r2SCAN on r2SCAN+rVV10 geometries gives a free-standing (101) film of 6 cation layers cut from tetragonal (P42/nmc) Hf0.5Zr0.5O2 (indexed on a 3.6 × 3.6 × 5.2 Å cell, Hf and Zr in alternate planes, bare, doped with 2 Sm for Hf and 1 O vacancy per 45 Å² cell, dopants in the middle layers) (remark: not checked against measurements; the doped film is only metastable; includes a rearrangement of a face) a solution energy (taking up bixbyite Sm2O3 and giving off monoclinic HfO2) of -0.189 eV per Sm and a magnitude of the change on doping in the vacuum-level step of 0.49 eV.